{"compound": "intermetallic Ca2Mg15In2", "space_group": "#166", "method": "DFT (r2SCAN)", "DOS at the Fermi level [per eV per atom]": 0.34}
{"compound": "C10H4F2", "space_group": "#14", "method": "r2SCAN+rVV10", "distance to the convex hull [meV/atom]": 516, "cohesive energy per atom [eV/atom]": 5.46, "ρ [g cm⁻³]": 1.57}
{"compound": "YRh2Sb (yttrium rhodium antimonide)", "space_group": "#11", "method": "DFT (r2SCAN)", "absorptive part ε_2 of the interband dielectric function averaged from 800 to 2500 nm": 23}
{"compound": "intermetallic Pa2MgIr2", "space_group": "#127", "method": "DFT (r2SCAN)", "V/N [Å^3/atom]": 21.1}
{"compound": "intermetallic NbMnSn4", "space_group": "#180", "method": "DFT (r2SCAN)", "minimum Nb–Mn interatomic distance [Å]": 2.85, "minimum Nb–Sn interatomic distance [Å]": 2.85}
{"compound": "intermetallic CrCo2Pt9", "space_group": "#123", "method": "DFT (r2SCAN)", "enthalpy of formation [eV/atom]": -0.20}
{"compound": "Hf4ZrPd", "space_group": "P4/mmm", "method": "DFT (r2SCAN)", "avg. Bader charge (Hf) [e]": 0.41, "avg. Bader charge (Zr) [e]": 0.13, "avg. Bader charge (Pd) [e]": -1.46}
{"compound": "Y2HfCo2", "space_group": "Immm", "method": "DFT (r2SCAN)", "net magnetization [μ_B/atom]": 0.00}